Simulation summary

Compound  Case  Functional  Remark  ⁶⁷Zn quadrupolar coupling constant C_Q [MHz]
amorphous phase of InGaZnO₄ (270 K/ps quench)  Zn atom (bonded to 5 O at 1.99 to 2.35 Å), quenched sample no. 5, free of defects  HSE06 on r2SCAN geometries  such values missed their lab check; a learned potential made the glass  22.8